DFT results

r2SCAN + Boltzmann transport predicts that fluorite PtAl2(110) under a thin melt-quenched TiN layer (layer of 45 atoms per nm², mean of 2 samples, 148 Å² surface cell) (remark: this method missed its lab check on pure metals; a learned potential made the layer; so thin a layer can crystallize, which makes the result depend on the cell) has a 1 − p, with p the Fuchs specularity parameter (0 for specular reflection) of 0.883, a current-direction-averaged slope of film resistivity versus inverse thickness per surface, thick-film limit of 12.84 μΩ cm nm, a Δρ·d per surface, thick-film limit, I ∥ [1-10] of 12.30 μΩ cm nm and a Δρ·d per surface, thick-film limit, I ∥ [001] of 13.38 μΩ cm nm.